Computed values

amorphous SiO₂ with 4.1×10¹⁴ OH/cm², reaction O-H* + HfCp(OMe)3 → O-Hf(C5H5)(OMe)2* + MeOH (HfCp(OMe)3 = (cyclopentadienyl)trimethoxohafnium) at a full inhibitor layer of (dimethylamino)trimethylsilane (bound by SiMe3(NMe2) + H* → SiC3H9* + C2H7N; 2.8 per nm²), supercell area 1.45 nm², p_gas = 10 Pa by transition-state theory on rev-vdW-DF2//r²SCAN+rVV10 (remark: not checked against measurements; one patch of a glass that a learned potential made; the slab has a lower form; with estimated vibrations) => Arrhenius activation energy Ea with the adsorbed state as initial state, T = 250 °C 1.41 eV, log10 k_fwd (k_fwd in s⁻¹, adsorbed reactant) at 250 °C -6.4, log10 of the backward rate constant (s⁻¹) at 250 °C 10.4, log10 of the reactive uptake coefficient at 250 °C -20.2